* AgAl5 (P-3m1, trigonal): r2SCAN elastic constant (C11) 139 GPa, elastic constant (C12) 73.7 GPa, elastic constant (C13) 69.7 GPa, elastic constant (C33) 165 GPa, elastic constant (C44) 23.4 GPa, elastic constant (C14) -5.8 GPa
* As2Pd8Sb (C2/m, monoclinic): r2SCAN elastic constant (C11) 174 GPa, elastic constant (C12) 125 GPa, elastic constant (C13) 114 GPa, elastic constant (C22) 195 GPa, elastic constant (C23) 143 GPa, elastic constant (C33) 220 GPa
* CuMoC2O4NH5 (P-1, triclinic): r2SCAN elastic constant (C24) -8.4 GPa, elastic constant (C25) -4.2 GPa, elastic constant (C26) -20.5 GPa, elastic constant (C34) -8.1 GPa, elastic constant (C35) -10.2 GPa, elastic constant (C36) -7.8 GPa
* BaMgPd2Zn2 (P-3m1, trigonal): r2SCAN elastic constant (C11) 106 GPa, elastic constant (C12) 66.4 GPa, elastic constant (C13) 33.4 GPa, elastic constant (C33) 82.0 GPa, elastic constant (C44) 19.6 GPa, elastic constant (C14) 1.5 GPa
* Ti8ON7 (Fm-3m): r2SCAN elastic constant (C11) 579 GPa, elastic constant (C12) 137 GPa, elastic constant (C44) 166 GPa
* Ag2Rh2TiS6 (C2/m): r2SCAN (remark: elastically unstable) elastic constant (C44) -15.9 GPa, elastic constant (C55) 7.4 GPa, elastic constant (C66) 28.6 GPa, elastic constant (C15) -7.6 GPa, elastic constant (C25) -9.1 GPa, elastic constant (C35) -18.1 GPa
* CLaO (C2/m, monoclinic): r2SCAN elastic constant (C44) 7.5 GPa, elastic constant (C55) 46.0 GPa, elastic constant (C66) 41.7 GPa, elastic constant (C15) -2.1 GPa, elastic constant (C25) -17.4 GPa, elastic constant (C35) -20.1 GPa
* B6O18RhSr6Y (R-3, rhombohedral): r2SCAN elastic constant (C15) 6.2 GPa
* Sc5Ti (Cmmm, orthorhombic): r2SCAN elastic constant (C11) 95.7 GPa, elastic constant (C12) 56.2 GPa, elastic constant (C13) 29.2 GPa, elastic constant (C22) 68.6 GPa, elastic constant (C23) 56.1 GPa, elastic constant (C33) 96.1 GPa
* BaAu2In5 (C2/m): r2SCAN elastic constant (C11) 83.6 GPa, elastic constant (C12) 41.5 GPa, elastic constant (C13) 45.1 GPa, elastic constant (C22) 109 GPa, elastic constant (C23) 39.1 GPa, elastic constant (C33) 63.4 GPa
* C10H6AgNO2 (C2/c): r2SCAN+rVV10 elastic constant (C44) 8.1 GPa, elastic constant (C55) 17.7 GPa, elastic constant (C66) 14.5 GPa, elastic constant (C15) -20.7 GPa, elastic constant (C25) -5.3 GPa, elastic constant (C35) -9.5 GPa
* Cu2Ga4Mg3 (C2/m, monoclinic): r2SCAN elastic constant (C46) -17.3 GPa
* AlCaIn (Pnma, orthorhombic): r2SCAN elastic constant (C11) 77.4 GPa, elastic constant (C12) 23.8 GPa, elastic constant (C13) 29.9 GPa, elastic constant (C22) 93.2 GPa, elastic constant (C23) 40.7 GPa, elastic constant (C33) 87.1 GPa
* graftonite ferrous phosphate: r2SCAN+U elastic constant (C11) 116 GPa, elastic constant (C12) 82.2 GPa, elastic constant (C13) 41.1 GPa, elastic constant (C22) 134 GPa, elastic constant (C23) 81.4 GPa, elastic constant (C33) 167 GPa
* dolomite-type barium titanium borate (R-3, rhombohedral): r2SCAN elastic constant (C15) -12.6 GPa
* AsPdTb (Pnma, orthorhombic): r2SCAN elastic constant (C44) 59.6 GPa, elastic constant (C55) 48.2 GPa, elastic constant (C66) 66.0 GPa
* Co6Mn5Sb (Immm, orthorhombic): r2SCAN elastic constant (C44) 144 GPa, elastic constant (C55) 78.0 GPa, elastic constant (C66) 150 GPa
* barium hexathiohypodiphosphate (Ba2P2S6) (P21/c, monoclinic): r2SCAN+rVV10 elastic constant (C44) 22.6 GPa, elastic constant (C55) 23.1 GPa, elastic constant (C66) 12.6 GPa, elastic constant (C15) -3.1 GPa, elastic constant (C25) -1.0 GPa, elastic constant (C35) -1.3 GPa
* Mg2Pt9Y (P4/mmm, tetragonal): r2SCAN elastic constant (C11) 274 GPa, elastic constant (C12) 159 GPa, elastic constant (C13) 161 GPa, elastic constant (C33) 270 GPa, elastic constant (C44) 97.6 GPa, elastic constant (C66) 98.5 GPa
* FeNi2O4 (Fd-3m, cubic): r2SCAN+U elastic constant (C11) 235 GPa, elastic constant (C12) 173 GPa, elastic constant (C44) 82.4 GPa
* BiMgMnO6 (P-1, triclinic): r2SCAN elastic constant (C45) -8.7 GPa, elastic constant (C46) 13.2 GPa, elastic constant (C56) 5.5 GPa
* CuAuF6 (P21/c): r2SCAN elastic constant (C11) 45.7 GPa, elastic constant (C12) 29.8 GPa, elastic constant (C13) -11.7 GPa, elastic constant (C22) 66.9 GPa, elastic constant (C23) 2.8 GPa, elastic constant (C33) 110 GPa
* C16H12O2 (P21, monoclinic): r2SCAN+rVV10 elastic constant (C11) 30.7 GPa, elastic constant (C12) 7.9 GPa, elastic constant (C13) 6.5 GPa, elastic constant (C22) 15.0 GPa, elastic constant (C23) 11.7 GPa, elastic constant (C33) 19.2 GPa
* BMnO4Sr (Pnma, orthorhombic): r2SCAN+U elastic constant (C11) 156 GPa, elastic constant (C12) 65.2 GPa, elastic constant (C13) 71.3 GPa, elastic constant (C22) 213 GPa, elastic constant (C23) 86.8 GPa, elastic constant (C33) 239 GPa